compound, symmetry, method, result
tetragonal CrSrO4, #141, r²SCAN, calculated least direct gap 2.76 eV
triclinic AuSb2H4F16, #2, HSE, calculated least direct gap 3.88 eV; calculated band gap with spin-orbit coupling 3.07 eV
monoclinic C2H8BrN, #15, HSE, calculated least direct gap 6.30 eV; calculated band gap with spin-orbit coupling 6.04 eV
triclinic C2H6ClN5O4, #2, r²SCAN+rVV10, calculated least direct gap 4.68 eV
K3Na(SO4)2, P-3m1, HSE, calculated least direct gap 7.57 eV; calculated band gap with spin-orbit coupling 7.45 eV
Na2MnI2Cl2, C2/m, HSE, calculated least direct gap 4.51 eV; calculated band gap with spin-orbit coupling 4.36 eV
trigonal HfCs2F6, #164, HSE, calculated least direct gap 9.58 eV; calculated band gap with spin-orbit coupling 9.53 eV; calculated least direct gap with spin-orbit coupling 9.53 eV
orthorhombic La2H3P3O9, #62, HSE, calculated least direct gap 7.30 eV; calculated band gap with spin-orbit coupling 7.24 eV
triclinic Fe2Co2CaBaO7, #1, HSE, calculated least direct gap 2.40 eV
monoclinic AgBSe2, #9, HSE, calculated least direct gap 2.41 eV; calculated band gap with spin-orbit coupling 1.92 eV
orthorhombic ordered K0.25Na0.75F, #65, HSE, calculated least direct gap 8.22 eV; calculated band gap with spin-orbit coupling 8.21 eV
KGdCuS3, Cmcm, HSE, calculated least direct gap 0.86 eV